Al5 Ni2 V1 [#139]; DFT (r2SCAN); modulus of elasticity in shear: 90.3 GPa; Young's modulus of elasticity: 225 GPa; Poisson's ratio: 0.24; density: 4.76 g/cm³; B: 146 GPa; universal elastic anisotropy index: 0.42
Mo3 Ru1 V4 [#123]; DFT (r2SCAN); colour parameter L*: 82; a*: 1; CIELAB b* (+ yellow, − blue): 3; chroma in the CIE L*a*b* colour space: 3
Ag1 Br6 In1 Rb2 [#14]; r2SCAN+rVV10; b-axis hole effective mass: 0.85 m_e; hole effective mass at 2° from the a axis: 0.95 m_e; mh* (2° from c*): 1.2 m_e
Ca1 Cl6 K4 [#167]; r2SCAN+rVV10; ΔHf: -2.44 eV atom⁻¹
Ba2BiPdO6 [C2/m]; DFT (r2SCAN); average spin moment per Pd atom including induced moments: 1 μ_B
Mn2Rh4Ir3 [C2/m], 193Ir Mössbauer spectrum; DFT (r2SCAN); mean isomer shift δ with respect to metallic iridium: 0.65 mm/s
Ni3 Pd1 [#25]; DFT (r2SCAN); ΔHf: 0.10 eV atom⁻¹
Pu2N2Te [I4/mmm]; DFT (r2SCAN); Vzz(N): -0.80 ×10²¹ V/m²; EFG asymmetry (N): 0.38; N quadrupolar coupling magnitude: 0.397 MHz; position of the highest-frequency peak in the nitrogen NQR spectrum: 0.336 MHz; Vzz(Te): -3.23 ×10²¹ V/m²; EFG asymmetry (Te): 0.33
Ga12 Ho4 Ni1 [#229]; DFT (r2SCAN); mean net atomic charge of Ho from Bader analysis: 1.42 e; mean net atomic charge of Ni from Bader analysis: -0.48 e; mean net atomic charge of Ga from Bader analysis: -0.43 e
ZnAlBS4 [I-4]; DFT (r2SCAN); average electron effective mass: 0.52 m_e
Zn2FeWO6 [P21/c]; r2SCAN+U; average spin moment per Fe atom including induced moments: 4 μ_B
Ag3FeV2O8 [C2/c]; r2SCAN+U; bulk modulus divided by modulus of rigidity: 4.28; speed of sound (longitudinal): 4.67 km s⁻¹; sound velocity vT (shear mode): 1.97 km s⁻¹; average speed of sound: 2.23 km s⁻¹; ΘD: 283 K; minimum lattice thermal conductivity: 0.87 W/(m K)
Ba1 Ca6 Mg6 [#71]; DFT (r2SCAN); reflectivity (450 nm): 60 %; reflectivity (550 nm): 66 %; reflectivity (633 nm): 76 %; reflectivity (650 nm): 77 %
YSc6Te8 [Fm-3m]; r2SCAN+rVV10; mean net atomic charge of Y from Bader analysis: 1.73 e; mean net atomic charge of Sc from Bader analysis: 1.56 e; mean net atomic charge of Te from Bader analysis: -1.38 e
La1 Mn1 Nb1 O6 Sr1 [#7]; hybrid DFT (HSE06); magnitude of the largest Mn magnetic moment within atomic spheres: 4.22 μ_B
Ti5Co2ZnIn2 [P4/mbm]; DFT (r2SCAN); nearest-neighbour Ti–Co distance: 2.38 Å; nearest-neighbour Ti–Zn distance: 2.70 Å; nearest-neighbour Co–In distance: 2.84 Å